Calculated properties

As vacancy near the interface of Al<sub>2</sub>O<sub>3</sub> on an As-terminated GaAs(001) surface, 3.6 Å into the GaAs from interface 1, the upper As-terminated (001) face of GaAs against Al2O3, at a site bonded to 4 Ga by TASK (remark: one site in one model; includes a wider rearrangement of the stack; the defect moves or rebonds away from this site; the same calculation in HSE06 missed its lab check) → effective correlation energy U (charge +2) -0.79 eV, effective correlation energy U (charge +1) 1.18 eV